Computed values

crystal & system & functional & result \\
\hline
P21/c ZrO2 with 9.38% of the cations replaced by Pb, charge-balanced by O vacancies at 4.69% site concentration & stress-free, one quasi-random Zr29Pb3O61 cell & r²SCAN+rVV10 & Q_Bader(Pb), mean 1.36 e; Q_Bader(Zr), mean 2.67 e; Q_Bader(O), mean -1.33 e \\
polar Pca2₁ HfO2 containing Pb on 3.12% of cation sites together with compensating O-site vacancies on 1.56% of O sites & stress-free, one quasi-random Hf31PbO63 cell & r²SCAN+rVV10 & Q_Bader(Pb), mean 1.36 e; Q_Bader(Hf), mean 2.73 e; Q_Bader(O), mean -1.36 e \\